First-principles data

ordered Y3AsTe0.5S1.5 in C2/m by r²SCAN → ε′(633 nm) 0.46, imaginary part of the dielectric constant at a wavelength of 633 nm 2.7
Sm3TiSb5 (samarium titanium antimonide) in P63/mcm by r²SCAN+rVV10 → imaginary part of the dielectric constant due to interband transitions at 0.5 eV 25, imaginary part of the dielectric constant due to interband transitions at 0.75 eV 31, imaginary part of the dielectric constant due to interband transitions at 1 eV 23, imaginary part of the dielectric constant due to interband transitions at 1.25 eV 19, imaginary part of the dielectric constant due to interband transitions at 1.5 eV 24, imaginary part of the dielectric constant due to interband transitions at 2 eV 23
La6Ag5Au in Cmmm by r²SCAN → ε′(633 nm) -2.7, imaginary part of the dielectric constant at a wavelength of 633 nm 13
K2MnBr6 (potassium manganese bromide) in P21/c by r²SCAN+U+rVV10 → conduction-band effective mass 7° off the bc-plane normal 0.62 m_0, electron effective mass along the b axis 0.63 m_0, effective mass mn* for electrons 7° away from the c axis 0.67 m_0
Sc8CoAg2 intermetallic in C2/m by r²SCAN → ⟨μ_spin(Co)⟩ including induced moments 0.88 μ_B
Cr3RhN (chromium rhodium nitride) in Pm-3m by r²SCAN → plasma frequency 3.22 eV, √⟨v_F²⟩ 2.58 ×10⁵ m/s, ρλ 13.6 ×10⁻¹⁶ Ω m²
ordered CaIn0.25Ga0.75 in Pmm2 by r²SCAN → electron occupation of the 4p subshell per gallium atom 2.8, band center ε_4p − EF of occupied Ga states -1.64 eV
KGdCoO3 (potassium gadolinium cobalt oxide) in Cmcm by r²SCAN+U → electron effective mass m* 1.00 m_0
monoclinic K1.5Na0.5SeO4 by r²SCAN → avg. Bader charge (K) 0.88 e, avg. Bader charge (Na) 0.90 e, avg. Bader charge (Se) 2.95 e, avg. Bader charge (O) -1.18 e
Y6Pt2Te3Se in C2/m by r²SCAN+rVV10 → electronic DOS at the Fermi energy 0.50 per eV per atom
Pd4Au2Zn3 in C2/m by r²SCAN → ρλ along the worst axis 11.6 ×10⁻¹⁶ Ω m²
La5Mg3 intermetallic in Cmmm by r²SCAN → plasma frequency 2.58 eV, √⟨v_F²⟩ 2.60 ×10⁵ m/s, ρλ 20.9 ×10⁻¹⁶ Ω m², ωp,min 2.21 eV, maximum Drude plasma frequency 2.77 eV, ρ0λ along the best axis 18.6 ×10⁻¹⁶ Ω m²
Pd5Pt2Zn4 intermetallic in C2/m by r²SCAN → volume 14.4 Å³ per atom
LaRhSn3 intermetallic in P2/m by r²SCAN → reflectance at 450 nm 45 %, reflectance at 550 nm 46 %, reflectance at 633 nm 49 %, reflectance at 650 nm 49 %
K2LiPt2O6 (potassium lithium platinum oxide) in C2/m by r²SCAN → average QTAIM atomic volume of K 18.0 Å^3, average QTAIM atomic volume of Li 3.1 Å^3, average QTAIM atomic volume of Pt 12.7 Å^3, average QTAIM atomic volume of O 13.7 Å^3
SmGaSb2 (samarium gallium antimonide) in C2221 by r²SCAN+rVV10 → shear modulus of elasticity 40.3 GPa, modulus of elasticity 101 GPa, ν 0.26, volumetric mass density 7.46 g/cc, incompressibility K 68.7 GPa, universal anisotropic index 0.38 [experimental value: density 7.467 g/cm³ (orthorhombic, single crystal, calculated from lattice parameters, X-ray)]